First-principles data

HfPtGa (P-6m2, #187); r2SCAN (remark: without LO-TO splitting); top zone-centre optical mode: 230 cm-1
HfWRuC (P-6m2, #187); HSE06; average DOS within approximately ±0.2 eV of the Fermi level: 0.373 states/eV per atom
SnPbW2S8 (P1); rVV10; average DOS within approximately ±0.4 eV of the Fermi level: 0.451 states/eV per atom; shear modulus (VRH average): 13.66 GPa; Hill-averaged Young's modulus: 35.41 GPa; highest Γ-point phonon frequency of the simulation cell: 364.3 cm-1; formation energy referenced to the Cm phases of SnWS$_{4}$ and PbWS$_{4}$: 5.491 meV/atom; Poisson's ratio (Voigt–Reuss–Hill average): 0.296
LaNiSi (Fdd2, #43); r2SCAN+rVV10; cell volume per atom: 20.2 Å³ per atom
Sc2Ni2Ge (Immm), +3% biaxial strain in the (010) plane; HSE06; cell volume per atom: 16.3 Å³ per atom
Ta2Mo2CN3 (Pm); rMS-RPBEl; average DOS within approximately ±0.2 eV of the Fermi level: 0.257 states/eV per atom
BaAu$_{2}$SiTe$_{4}$ (I222, #23); r2SCAN; CBM effective mass: 0.37 m_0
Ba$_{3}$Mg$_{2}$Cu$_{2}$As$_{4}$ (P-3m1, #164); vdW-DF3-opt1; cell volume per atom: 25.4 Å³ per atom
Pd$_{5}$Al (C2/m, #12); LAK; average DOS within approximately ±0.2 eV of the Fermi level: 0.691 states/eV per atom
Al2AsSb (P-4m2), +2.4% biaxial strain in the (001) plane, other dimensions held; PET-OMAD-S (machine-learned potential); lowest ω$_{opt}$(Γ) (< 0 if imaginary): 84.90 cm-1
VFeRhPt (Pmmm, #47), +1% axial strain in the [001] direction; PET-OMat-S (machine-learned potential) (remark: without LO-TO splitting); top zone-centre optical mode: 223 cm-1
Sr2AuSb (P4/mmm); HSE06 (remark: doubtful: it includes the strain energy of another functional's geometry); formation energy: -0.88 eV atom⁻¹
tantalum phosphide (Pnma, #62); HSE06; average DOS within approximately ±0.2 eV of the Fermi level: 0.262 states/eV per atom
Ga$_{4}$Al$_{3}$N$_{7}$ (R3m, #160); PBEsol; crystallographic density D$_{x}$: 6.090 g/cm^3; average nearest-neighbor distance: 2.064 angstrom; cell length a: 2.932 angstrom; c: 50.32 angstrom; mean Ga-site bond distance (CN = 6): 2.095 angstrom
Li$_{2}$CdSnTe$_{4}$ (I-42m, #121); PBEsol (remark: doubtful); CBM effective mass: 0.13 m_0
MgCu$_{3}$ (I4/mmm, #139); PBEsol; average DOS within approximately ±0.2 eV of the Fermi level: 0.300 states/eV per atom; ⟨v$_{F}$⟩: 10.64 10⁵ m/s; Drude ħω_p (rms average over x, y and z): 8.470 eV; intraband plasma energy for polarisation parallel to the basal plane: 8.330 eV; Drude plasma energy ħω_p along the c axis: 8.742 eV; directionally averaged resistivity–mean free path product: 7.439 10⁻¹⁶ Ω m²
CaPt2GaSi (I4mm); PET-OMat-S (machine-learned potential); second-order elastic constant C$_{11}$: 132.4 GPa; second-order elastic constant C$_{12}$: 55.39 GPa; second-order elastic constant C$_{13}$: 97.13 GPa; second-order elastic constant C$_{33}$: 161.5 GPa; second-order elastic constant C$_{44}$: 50.54 GPa
YTlSSe (P-6m2, #187), -1.2% axial strain in the [0001] direction; r2SCAN; cell volume per atom: 27.5 Å³ per atom
TaAu (P4/nmm, #129); HSE06; average DOS within approximately ±0.2 eV of the Fermi level: 0.783 states/eV per atom; ⟨v$_{F}$⟩: 3.974 10⁵ m/s
Sr$_{2}$PtAl (Amm2, #38); PET-MAD-S 1.6 (machine-learned potential); cell volume per atom: 29.4 Å³ per atom
Li$_{2}$TlGaS$_{4}$ (I-4, #82); PET-OMAD-S+D3(BJ) (machine-learned potential) (remark: without LO-TO splitting); top zone-centre optical mode: 447 cm-1
2H-tungsten telluride (P6$_{3}$/mmc, #194); HISS+SOC; calculated E$_{gap}$: 0.97 eV; vs experiment: WTe2 (1T'): band gap 0.06 eV (monolayer, film, epitaxial, approximate, spin-orbit gap, STS and ARPES)
BaSnTe2 (P4/mmm); PBEsol; Debye temperature Θ$_{D}$ from the average sound velocity: 174.1 K
MgPdF$_{6}$ (Fm-3m, #225); SevenNet-l3i5 (machine-learned potential); bulk modulus: 76 GPa